- indium(III) phosphide, pair made of a nitrogen-for-phosphorus substitution and a hydrogen interstitial, charge 0, C3v symmetry, local vibrational mode: the highest of 4, mainly a stretch of N-H: r2SCAN meta-GGA share of the mode's kinetic energy (on the defect's H) 0.93, share of the mode's kinetic energy (on the defect's N) 0.07, angle of the motion from a ⟨111⟩ direction (for the defect's H) 0 degrees
- cubic SrTiO3 (Pm-3m) with Y on 3.7% of the Sr sites (6.2×10²⁰ cm⁻³), periodic array of neutral dopants, at the undoped r2SCAN lattice, no spin-orbit coupling: r2SCAN meta-GGA (remark: not checked against measurements; forms that distort the whole host were lower) Fermi level above the conduction band edge 0.112 eV
- amorphous In-Zn oxide (In:Zn = 1:2), In atom (bonded to 6 O; 3.66 Å from the defect) at an O vacancy (charge 0; the missing O was bonded to 4 Zn; nearest metals Zn at 1.6 Å, Zn at 1.7 Å, Zn at 1.8 Å, Zn at 2.4 Å and Zn at 3.4 Å): r2SCAN meta-GGA (remark: not checked against measurements; a learned potential made the glass; with the core hole its sign may differ) initial-state In 1s binding-energy shift (relative to its element's mean in the defect-free film) 0.00 eV, initial-state In 1s binding-energy shift (relative to the same atom without the defect) -0.05 eV
- single Zn atom on freestanding GaS monolayer with one S vacancy in the top S layer: HSE06+rVV10 on r²SCAN+rVV10 geometries (remark: the same calculation in r2SCAN+rVV10 missed its lab check; may not be converged; a lower state that displaces an atom of the sheet isn't counted) binding energy (at its deepest site, against the free atom, positive if bound) 0.21 eV, energy relative to an adatom on the pristine sheet (at its deepest site) -0.07 eV
- β-Ga2O3 in C2/m, Mg on Ga's site next to Sn on Ga's site, charge +1, spin 1/2, on the Ga site with 6 O at a mean 2.00 Å and the Ga site with 6 O at a mean 2.00 Å, about C1 symmetry, nucleus: Ga with 6 O at 1.93 to 2.09 Å, 2.09 Å from the atom with the most spin: DD-PBE0 on HSE06 geometries quadrupole coupling eQVzz/h of ⁶⁹Ga 19.2 MHz, net spin on the atom (in its Voronoi cell) -0.006 electrons
- H adsorbed on the Al/Sc-terminated Al3Sc(111) surface with 10.3 preadsorbed Sc atoms per nm², surface cell area 1.16 nm²: rev-vdW-DF2 (remark: the program warned about an electronic state) net Bader charge on the adsorbate -0.79 e, work function change on adsorption -0.02 eV, highest harmonic wavenumber of the adsorbate 979 cm-1
- a-InZnO (In:Zn = 1:3), O atom (bonded to 1 In and 3 Zn; 3.63 Å from the defect) at an O vacancy (charge 0; the missing O was bonded to 2 In and 1 Zn; nearest metals Zn at 1.2 Å, In at 1.9 Å, In at 2.1 Å, Zn at 3.2 Å and Zn at 3.4 Å): r2SCAN meta-GGA (remark: such values missed their lab check; a learned potential made the glass) quadrupole coupling C_Q of ¹⁷O -3.12 MHz, field-gradient asymmetry η 0.59
- aqueous [WOF5(OH)]²⁻/³⁻ couple: PBE0-D3(BJ)/SMD//B3LYP-D4 with no outer waters and a literature proton hydration energy (remark: the same calculation in ωB97M-V/SMD missed its lab check; the method's mean absolute error on like measurements is 0.38 V) standard reduction potential vs SHE -2.08 V
- addition reaction MoO2Br2 + HCOOH → MoO(HCOO)(OH)Br2 in the gas phase: ωB97X-D3(BJ) Hirshfeld charge on the Mo in the first reactant 0.83 e, H-O distance (reacting bond in the second reactant) 0.97 Å, H-O Mayer bond order (reacting bond in the second reactant) 0.95
- amorphous multicomponent oxide with In, Ga and Zn cations in a mole ratio of 2:1:3, In atom (bonded to 6 O; 3.65 Å from the defect) at an O vacancy holding one H (charge +1; as H on metal; the missing O was bonded to 4 In; nearest metals In at 2.1 Å, In at 2.2 Å, In at 2.4 Å, In at 2.7 Å and Zn at 3.0 Å): HSE06 on r²SCAN geometries (remark: such values missed their lab check, which had only other elements; a learned potential made the glass) quadrupole coupling C_Q of ¹¹⁵In 243 MHz
- gaseous Zr(CF3)(OMe)3, name: trimethoxo(trifluoromethyl)zirconium: binary-encounter-Bethe (BEB) theory on G0W0 levels//ωB97X-D3(BJ) (remark: not checked against measurements) total electron-impact ionization cross section at 100 eV 23.9 Å², total electron-impact ionization cross section at 200 eV 20.3 Å², total electron-impact ionization cross section at 500 eV 12.6 Å², total electron-impact ionization cross section at 1000 eV 7.81 Å²
- the reaction Ni(CO)4* → Ni(CO)3* + CO* on Si-terminated NiSi2(111) precovered with 5.2 CH3 per nm², 1.15 nm² cell: RPBE//rev-vdW-DF2 (remark: the reactant is unbound in this method, so this means little) activation barrier from the adsorbed reactant 1.55 eV
- zinc-blende ZnS(110), one H2S per top Zn site, one third split into SH and H, reaction S-H* + ZnEt2 → S-ZnEt* + C2H6 (first ligand exchange), 1.22 nm² surface cell: rev-vdW-DF2//r²SCAN+rVV10 (remark: not checked against measurements; the reference surface relaxed to a lower form) adsorption energy before reaction (negative if bound) -0.58 eV, reaction energy (from the separated reactants to the separated products) -1.91 eV, reaction energy (from the separated reactants to the separated products, at the best site found) -2.28 eV, reaction energy (from the separated reactants to the adsorbed products, before desorption) -2.16 eV, desorption energy of the gaseous product 0.25 eV
- monoclinic zirconium dioxide in P21/c, copper-for-zirconium substitution, total magnetic moment 1 μB for q = 0 and 0 μB for q = -1: HISS (remark: the spin is unsure; a lower electronic state was found; such values missed their lab check) emission width at 0 K (electron capture at charge 0) 0.62 eV
- low-cristobalite SiO2(101) (single-silanol coverage: 4.9 nm⁻²), band of the rock of CH3 bonded to N (mixed with the rock of CH3 bonded to C; the lower in wavenumber of 2 such; 2 modes per cell) at the reacting site before the step O-Hf(NEtMe)(OH)2* + H2O → O-Hf(OH)3* + HNEtMe (earlier: Hf(NEtMe)4 binds at O-H and loses NEtMe as HNEtMe, then H2O replaces the grafted group's NEtMe with OH, releasing HNEtMe (twice)), cell area 1.6 nm²: r²SCAN+rVV10 (remark: such values missed their lab check in r2SCAN+rVV10) harmonic wavenumber (intensity-weighted mean) 1107 cm-1
- rearranged fluorinated h-La2O3(0001) (with F) plus 6.7 nm⁻² of adsorbed HF, 1.20 nm² surface cell: r²SCAN+rVV10 (remark: a rebuilt layer, which a real surface needn't reach; from a provisional projection) mean H-O ICOHP (added H bonded to 1 O) -9.36 eV, mean H-O bond order ICOBI (added H bonded to 1 O) 0.80
- aluminium fluoride, Al knock-on, 176-atom α-AlF3 supercell at 0 K, 6-fold F-coordinated recoil atom, v ∥ [1 -0.81 -0.19 0.09], 38° to the nearest bond, b = 1.0 Å for the F atom 3.4 Å ahead, one trajectory, T_recoil = 42.8 eV: r²SCAN molecular dynamics kinetic energy of the struck atom (at 36.14 fs) 2.10 eV, kinetic energy of the struck atom (at 55.73 fs) 2.12 eV, kinetic energy of the struck atom (at 82.18 fs) 0.39 eV, kinetic energy of the struck atom (at 120.06 fs) 0.29 eV, kinetic energy of the struck atom (at 182.13 fs) 0.66 eV, kinetic energy of the struck atom (at 269.69 fs) 1.06 eV
- polar orthorhombic (Pca21) Hf0.25Zr0.75O2 with Si on 6.25% of the cation sites, stress-free, one quasi-random Zr23Hf7Si2O64 cell, single domain, axis 1 the long one and 3 along the polarization as counted from fluorite: DFT-LDA (remark: not checked against measurements; a more distorted form of the stress-free polar phase is lower) elastic constant C44 75 GPa, elastic constant C55 55 GPa, elastic constant C66 100 GPa
- Sb substituted at the Ti position in non-crystalline Ti35Al15N50, mean across local environments, one per site: PBEsol on r²SCAN geometries (remark: not checked against measurements; a learned potential made the glass) substitution energy (against bulk Sb and bulk Ti) 4.42 eV
- HfSiO4 (amorphous), reaction Si-O + NH3 → Si-NH2 + H-O of one molecule with one Si-O bond, Si–O scission at a site chosen as representative, 1.59 Å bond, target Si bound to 4 O, leaving-group O shared by 1 Si and 1 Hf with a bridging angle of 157°: r²SCAN+rVV10 (remark: not checked against measurements; a learned potential made the glass; other bonds change too; the search is unsure in glasses with a metal) energy of the molecule beside the bond before it reacts (relative to the free gas and the empty glass) -1.77 eV
- the reaction CH3CH(CH3)O* → CH3CH(CH2)O* + H* on Si/Ti-terminated C54-TiSi2(131) (axes a < b < c): RPBE//rev-vdW-DF2 (remark: not checked against measurements) reaction energy (each species adsorbed separately) 0.55 eV
- MgO in Fm-3m, Re on Mg's site, charge +3, spin 1, about D4h symmetry, nucleus: O with 1 Re at 1.95 Å and 5 Mg at 2.18 to 2.34 Å, 1.95 Å from the atom with the most spin, mean of 4 alike: r²SCAN on HSE06 geometries quadrupole coupling eQVzz/h of ¹⁷O 2.55 MHz, net spin on the atom (in its Voronoi cell) 0.070 electrons
- ferroelectric orthorhombic hafnia, pair made of a strontium-for-hafnium substitution and a hydrogen interstitial, charge 0, spin 1/2, about C1 symmetry, nucleus: Hf with 7 O at 2.01 to 2.32 Å, 2.09 Å from the atom with the most spin: PBEsol on HSE06 geometries (remark: this charge is never the stable one; the electron may be partly the host's own; the isotropic part lacks core polarization) isotropic ¹⁷⁷Hf hyperfine coupling a -17.6 MHz, axial ¹⁷⁷Hf hyperfine coupling b (A∥ = a + 2b) -0.74 MHz
- HCO(ads) → CH(ads) + O(ads) on Mo3Si(110) (Si termination, C precoverage 11.1 nm⁻²), surface cell area 1.35 nm²: harmonic transition-state theory on optB88-vdW//rev-vdW-DF2 (remark: the same calculation in rev-vdW-DF2 missed its lab check on clean surfaces' barriers; the surface itself rearranges; the layer rearranges into a lower form than its reference; the layer has a lower arrangement that the search missed; counts from the reactant's rearranged layer; may include a further rebuilding of the surface) log10 of the forward rate constant in s⁻¹ (200 °C) 3.9, log10 of the forward rate constant in s⁻¹ (300 °C) 5.6, log10 of the forward rate constant in s⁻¹ (400 °C) 6.8
- ordered Hf0.5Zr0.5O2 in Pc, nitrogen-for-oxygen substitution, at an O site coordinated by 2 Hf and 1 Zr (mean distance 2.11 Å), magnetic moment 1 μB in charge state 0 and 0 μB in charge state -1, metastable configuration in charge state -1: HISS + one-dimensional multiphonon theory with HSE06 coupling (remark: one charge is never the lowest (negative U); the host also self-traps holes; other routes probably dominate; such values missed their lab check badly, and real capture can be far faster) direct multiphonon capture cross-section at 300 K (hole capture at charge -1) 1.1e-18 cm²
- amorphous In-Ga-Zn oxide (In:Ga:Zn = 2:3:1), O atom (bonded to 1 In, 1 Ga and 1 Zn; 3.67 Å from the defect) at interstitial H (charge +1; as a hydroxyl; nearest metals Ga at 2.5 Å, In at 2.6 Å, In at 2.8 Å, In at 2.8 Å and In at 3.1 Å): HSE06 on r²SCAN geometries (remark: such values missed their lab check; a learned potential made the glass) quadrupole coupling C_Q of ¹⁷O 4.09 MHz
- chlorine substituting for oxygen in amorphous gallium zinc oxide with Ga:Zn = 1:5, O site, originally CN = 3 with r(O–Ga) = 1.82, 1.84 Å and r(O–Zn) = 1.98 Å: HSE06 hybrid DFT (remark: a learned potential made the glass; not checked against measurements; one site in one model) Fermi level, counted upwards from the conduction band minimum, at which the ion takes two electrons and parts into a neutral O vacancy and a distant ion (charge +1) -0.06 eV
- bare TiO2 anatase (101) surface, N atom (in C4H12HfN2; bonded to 2 C and Hf, and to Ti of the surface) of the adsorbed product of the step Hf(NMe2)3* → Hf(NMe2)2* + NMe2* (earlier: Hf(NMe2)4 dissociates at its bond to NMe2), surface concentration Γ = 0.86 nm⁻²: HSE06 ΔSCF on r²SCAN+rVV10 geometries (remark: not checked against measurements; the product may have lower forms) core-level N 1s binding-energy shift (relative to N bonded to 2 C and Hf in gaseous Hf(NMe2)4) 0.42 eV
- LaAlO3 (amorphous), reaction Al-O + CH3OH → Al-OCH3 + H-O of one molecule with one Al-O bond, at one 1.72 Å bond of the attacked AlO4 unit, selected for low transition-state energy, the leaving O bound to 1 Al and 2 La at 103° and 143° from the bond: r²SCAN on r²SCAN+rVV10 geometries (remark: not checked against measurements; a learned potential made the glass; other bonds change too; the search is unsure in glasses with a metal) energy of the molecule beside the bond before it reacts (relative to the free gas and the empty glass) 0.62 eV
- Sn-doped AlSb (F-43m, 5.4×10²⁰ cm⁻³, 3.12% of Al sites substituted), ordered doping with neutral centers, lattice parameters constrained to undoped r2SCAN+rVV10 values, excluding spin-orbit coupling: LAK on r²SCAN geometries (remark: not checked against measurements; its carriers are neither clearly free nor bound; the conduction band edge is ill-defined) shift on doping of the lowest level into which the conduction band edge splits (minority spin) -0.121 eV, spectral weight of the lowest level into which the conduction band edge splits (minority spin) 49 %, shift on doping of the second-lowest level into which the conduction band edge splits (minority spin) 0.055 eV, spectral weight of the second-lowest level into which the conduction band edge splits (minority spin) 47 %
- atom of tungsten replacing aluminum at the coincidence interface joining the (110) face of NiAl to the (0001) face of ruthenium, most open Al site substituted, 1 solute/0.93 nm², supercell of 8:15 surface cells, relative rotation 30°, strain in Ru -0.2% and -2.2%: r2SCAN meta-GGA (remark: not checked against measurements; an idealized interface, with no sites tried inside the Ru) segregation energy from a substitutional site in bulk NiAl (negative if bound) -0.70 eV
- adsorbate-free Rh(111), band of the antisymmetric Rh-N stretch of N bonded to two C and two Rh (mixed with the skeletal bend at N bonded to two C and two Rh; one mode per cell) at the reacting site after the step SiMe3(NMe2) → SiMe3* + NMe2*, cell area 1.0 nm²: r²SCAN+rVV10 (remark: the product may have lower forms) mean length of the stretching bonds 2.088 Å, Cartesian force constant between the bond's two atoms (along the bond) 5.7 eV/Å², share of the named motion in the band 39 %